Simulation summary

Calculations on the etch step (*O)3SiF + HF(g) + H2O(g) → (*O)2SiF2 + *OH + H2O(g) (HF breaking the Si-O back bond, with H2O as the proton's relay) on amorphous SiO2 with 4.1 F per nm² (at the Si that starts bonded to F at 1.56, O at 1.61, O at 1.62 and O at 1.64 Å, whose 1.64 Å bond breaks, 1.45 nm² cell) with transition-state theory on HSE06-D3(BJ)//r²SCAN+rVV10 (remark: r2SCAN+rVV10 missed its lab check on barriers; one patch of a glass that a learned potential made; one site of one small amorphous model; the surface is metastable, as it has a lower form) yield a log10 of the rate constant of crossing the barrier in s⁻¹ (from the adsorbed state, 25 °C) of -3.6, a log10 of the rate constant of crossing the barrier in s⁻¹ (from the adsorbed state, 250 °C) of 2.8 and a log10 of the rate constant of crossing the barrier in s⁻¹ (from the adsorbed state, 600 °C) of 6.1.